Calculated properties

α-Al$_2$O$_3$ (surface orientation (0001), no adsorbates), ordered monolayer of the thiol C10H5F17S (R-SH → RS* + H*, R = 1H,1H,2H,2H-perfluorodecyl, H* on a surface anion) | rev-vdW-DF2 (remark: this kind of calculation missed its lab check; at one density or more, a surface atom has sunk, which raises the work function, and another form may be as low) | packing density with the lowest energy per molecule (out of 2.04, 2.56 and 3.41) 2.04 molecules/nm²
clean Cu(111), ordered monolayer of the phosphonic acid C8H19O3P (R-PO(OH)2 → RPO3H* + ½ H2, R = octyl) | optB88-vdW on rev-vdW-DF2 geometries (remark: this kind of calculation missed its lab check) | packing density with the lowest energy per molecule (out of 3.64, 4.55 and 5.21) 4.55 molecules/nm²